Crystal	System	Functional	Remark	Integrated IR absorption intensity per cell, polarised along the surface normal [km/mol]
hydroxylated α-cristobalite SiO$_2$(101) (single silanols, 4.9 OH/nm²)	band of the O-H stretch of OH bonded to Hf and Si (one mode per cell) at the reacting site after the step O-H* + Hf(OMe)4 → O-Hf(OMe)3* + MeOH, 1.6 nm² surface cell	r²SCAN+rVV10	not checked against measurements; the product may have lower forms	16
(0001) face of beta-Si$_3$N$_4$ carrying 6.0 NH$_2$ sites and 6.0 NH sites per nm²	band of the symmetric N-H stretch of weakly hydrogen-bonded NH2 bonded to Si (2 modes per cell) at the reacting site before the step N-H* + SiMe3Cl → N-SiMe2Cl* + CH4, 1.5 nm² surface cell	DFT-PBEsol	not checked against measurements	4.0
2×1-reconstructed (100) face of germanium with one hydrogen atom chemisorbed on every dimer atom	band of the torsion of CH3 bonded to N (mixed with the skeletal bend at Hf bonded to Ge and three N; 3 modes per cell) at the reacting site after the step Ge-H* + Hf(NMe2)4 → Ge-Hf(NMe2)3* + HNMe2, 1.3 nm² surface cell	rev-vdW-DF2	not checked against measurements; the product may have lower forms	12
hydroxylated m-HfO$_2$($\bar{1}$11) (2.3 terminal OH and 2.3 μ-OH per nm²)	band of the bend of OH bonded to two Hf (the 3rd highest in wavenumber of 5 such; one mode per cell) at the reacting site after the step O-H* + HfI4 → O-HfI3* + HI, 1.3 nm² surface cell	r²SCAN+rVV10	not checked against measurements; the product may have lower forms	4.4
Si (001) (2×1 phase, H-capped elsewhere)	band of the rock of SiH2 bonded to Ge and Si (mixed with the rock of SiH3 bonded to Si; motion of the slab's own bonds; one mode per cell) at the reacting site after the step Si2H6(g) → Si2H5* + H* (at the two atoms of one dimer (bare Si and bare Ge)), 2.4 nm² surface cell	rev-vdW-DF2	not checked against measurements; the product may have lower forms; less sure, as it couples to atoms that were held	2.4
Si$_{0.5}$Ge$_{0.5}$(100)-(2×1) with the single dangling bond of every dimer atom passivated by H	band of the rock of CH3 bonded to Si (mixed with the antisymmetric Si-C stretch of CH3 bonded to Si; the 3rd highest in wavenumber of 3 such; 3 modes per cell) at the reacting site after the step Si-H* + SiMe3(NMe2) → Si-SiMe3* + HNMe2, 1.2 nm² surface cell	rev-vdW-DF2	not checked against measurements; one random arrangement of the alloy; the product may have lower forms	0.5
GaN(10-10), with one F on each top Ga and one H on each top N	band of the bend of NH bonded to three Ga (12 modes per cell), 1.0 nm² surface cell	rev-vdW-DF2	not checked against measurements	8.8
bare Ru(0001) surface	band of the symmetric Ru-N stretch of NH bonded to N and two Ru (mixed with the skeletal bend at NH bonded to N and two Ru; skeletal bend at Ru bonded to N and 9 Ru; one mode per cell) at the reacting site after the step N2H4 → NHNH2* + H* (N2H4 dissociates at a bond to H), 1.0 nm² surface cell	DFT-PBEsol	not checked against measurements; the product may have lower forms	0.3